First-principles data

[r2SCAN] yttrium aluminum garnet (YAG), Pd-for-Al substitution (PdAl), Wyckoff 16a site, 6-fold coordinated by O, mean neighbour distance 1.92 Å: Bader charge on Pd for defect charge state q = +1 = 1.56 e, Bader charge on Pd for defect charge state q = 0 = 1.31 e, Bader charge on Pd for defect charge state q = -1 = 1.04 e, Bader charge on Pd for defect charge state q = -2 = 0.56 e, Bader charge on Pd for defect charge state q = -3 = -0.11 e